{"formula": "orthorhombic AgMnF4", "sg": "Pbcn", "xc": "PBE+U", "net moment [μB/atom]": 0.67}
{"formula": "CoWP", "sg": "Pnma", "case": "+0.5% biaxial strain in the (001) plane", "xc": "DFT-PBE", "remark": "doubtful: the average over energy may be far from the value at the Fermi level itself, and can even change the other way", "density of states within about 0.4 eV of the Fermi level [states/eV per atom]": 0.632}